{"compound": "Rh2Ta3V3", "space_group": "#155", "method": "DFT-PBEsol", "bulk modulus [GPa]": 237}